DFT results

compound  symmetry  functional  calculated energy band gap [eV]
Co2ZrSi2  I4/mmm  rev-vdW-DF2  0.0